With r2SCAN+rVV10, we obtain for Bi2 In5 Te1 [Cm, No. 8] an unscreened free-electron (Drude) plasma energy of 5.50 eV, a minimum unscreened ħω_p over polarizations of 5.00 eV, a lowest plasmon energy of 12.93 eV, a −ε1/ε2 at 633 nm of 0.52, a solar absorptance of an opaque sample of 27 % and a VLT (10 nm film) of 13 %.

Calculations on Pd1 Rh1 Sr2 Zn1 [Imm2, No. 44] with r2SCAN yield an unscreened free-electron (Drude) plasma energy of 4.23 eV, a minimum unscreened ħω_p over polarizations of 3.44 eV, a lowest plasmon energy of 6.79 eV, a −ε1/ε2 at 633 nm of 0.17, a solar absorptance of an opaque sample of 47 % and a VLT (10 nm film) of 39 %.

With r2SCAN, we obtain for La2PtSi [Amm2] an unscreened free-electron (Drude) plasma energy of 2.57 eV, a minimum unscreened ħω_p over polarizations of 2.08 eV, a lowest plasmon energy of 12.81 eV, a −ε1/ε2 at 633 nm of 0.03, a solar absorptance of an opaque sample of 47 % and a VLT (10 nm film) of 30 %.

With r2SCAN, we obtain for Fe1 Ir1 Nb1 Ru1 [Pmmm, No. 47] an unscreened free-electron (Drude) plasma energy of 4.67 eV, a minimum unscreened ħω_p over polarizations of 4.39 eV, a solar absorptance of an opaque sample of 37 %, a VLT (10 nm film) of 10 %, a hyperbolic bandwidth of 0.00 eV and an absorptive part ε2 of the interband dielectric function averaged from 800 to 2500 nm of 47.

Calculations on Al1 Au1 Sr1 Zn2 [I4mm, No. 107] with r2SCAN yield an unscreened free-electron (Drude) plasma energy of 5.44 eV, a lowest plasmon energy of 10.73 eV, a −ε1/ε2 at 633 nm of 1.0, a solar absorptance of an opaque sample of 30 %, a VLT (10 nm film) of 28 % and a hyperbolic bandwidth of 0.00 eV.

With r2SCAN, we obtain for La2 Ni3 Ru1 Si4 [P4̄m2, No. 115] an unscreened free-electron (Drude) plasma energy of 3.57 eV, a minimum unscreened ħω_p over polarizations of 1.61 eV, a lowest plasmon energy of 15.78 eV, a solar absorptance of an opaque sample of 45 %, a VLT (10 nm film) of 26 % and a hyperbolic bandwidth of 0.00 eV.

With r2SCAN, we obtain for Ga1 Rh4 Y4 [C2/m, No. 12] an unscreened free-electron (Drude) plasma energy of 2.94 eV, a minimum unscreened ħω_p over polarizations of 2.11 eV, a lowest plasmon energy of 12.46 eV, a −ε1/ε2 at 633 nm of 0.01, a solar absorptance of an opaque sample of 43 % and a VLT (10 nm film) of 26 %.

Calculations on C3 Ho2 Mo2 [C2/m, No. 12] with r2SCAN yield an unscreened free-electron (Drude) plasma energy of 2.62 eV, a minimum unscreened ħω_p over polarizations of 2.06 eV, a lowest plasmon energy of 17.54 eV, a solar absorptance of an opaque sample of 52 %, a VLT (10 nm film) of 32 % and a hyperbolic bandwidth of 0.00 eV.

Calculations on Ca3 Mg2 Zn9 [Immm, No. 71] with r2SCAN yield an unscreened free-electron (Drude) plasma energy of 4.43 eV, a minimum unscreened ħω_p over polarizations of 4.14 eV, a lowest plasmon energy of 11.48 eV, a −ε1/ε2 at 633 nm of 0.72, a solar absorptance of an opaque sample of 29 % and a VLT (10 nm film) of 22 %.

With r2SCAN, we obtain for Y4PdPS2 [P2/m] an unscreened free-electron (Drude) plasma energy of 2.54 eV, a minimum unscreened ħω_p over polarizations of 2.10 eV, a lowest plasmon energy of 13.24 eV, a solar absorptance of an opaque sample of 56 %, a VLT (10 nm film) of 44 % and a hyperbolic bandwidth of 0.00 eV.

With r2SCAN, we obtain for Co1 Pd1 [Cmmm, No. 65] an unscreened free-electron (Drude) plasma energy of 5.79 eV, a minimum unscreened ħω_p over polarizations of 5.49 eV, a −ε1/ε2 at 633 nm of 0.27, a solar absorptance of an opaque sample of 34 %, a VLT (10 nm film) of 18 % and a hyperbolic bandwidth of 0.00 eV.

Calculations on Nb1 Pd1 Ru2 [P4/mmm, No. 123] with r2SCAN yield an unscreened free-electron (Drude) plasma energy of 6.28 eV, a minimum unscreened ħω_p over polarizations of 5.89 eV, a lowest plasmon energy of 9.82 eV, a solar absorptance of an opaque sample of 33 %, a VLT (10 nm film) of 8 % and a hyperbolic bandwidth of 0.00 eV.

With r2SCAN, we obtain for ZrAu6In [C2/m] an unscreened free-electron (Drude) plasma energy of 3.86 eV, a minimum unscreened ħω_p over polarizations of 2.99 eV, a lowest plasmon energy of 11.17 eV, a −ε1/ε2 at 633 nm of 0.33, a solar absorptance of an opaque sample of 36 % and a VLT (10 nm film) of 19 %.

Calculations on Co2 Rh1 Te6 [C2/m, No. 12] with r2SCAN yield an unscreened free-electron (Drude) plasma energy of 2.26 eV, a minimum unscreened ħω_p over polarizations of 1.03 eV, a lowest plasmon energy of 18.73 eV, a solar absorptance of an opaque sample of 47 %, a VLT (10 nm film) of 19 % and a hyperbolic bandwidth of 0.01 eV.

Calculations on B2 Ir5 Y3 [P4/mbm, No. 127] with r2SCAN yield an unscreened free-electron (Drude) plasma energy of 3.16 eV, a minimum unscreened ħω_p over polarizations of 2.67 eV, a lowest plasmon energy of 13.12 eV, a −ε1/ε2 at 633 nm of 0.04, a solar absorptance of an opaque sample of 44 % and a VLT (10 nm film) of 25 %.

Calculations on Ga4 Pt5 Y2 [Fmmm, No. 69] with r2SCAN yield an unscreened free-electron (Drude) plasma energy of 4.12 eV, a minimum unscreened ħω_p over polarizations of 2.49 eV, a lowest plasmon energy of 13.70 eV, a −ε1/ε2 at 633 nm of 0.13, a solar absorptance of an opaque sample of 42 % and a VLT (10 nm film) of 35 %.